Within DFT-PBEsol, iron pyrite (FeS₂) is found to have a lattice parameter a of 5.341 Å. In the lab, it shows a = 5.429 Å (pyrite, natural mineral, XRD Rietveld).
A neutral aluminum-on-gallium antisite defect (Al_Ga) (site 1 of 6) in Ga₃AlN₃As [No. 156] (48-atom cell) was studied in DFT-PBEsol, where its mean outward relaxation of the nearest neighbours around the defect equals -0.056 Å and its max. displacement of host atoms equals 0.060 Å.
VW₂Si₆ (0 0 1) [No. 71] (14.3 Å film) was studied in MACE-MPA-0 (machine-learned potential), where its surface energy σ equals 2.55 J/m2.
Within DFT-PBEsol, RuPd₂NiGe₂ (0 0 1) [No. 115] (19.2 Å film) is found to have a workfunction of 4.80 eV.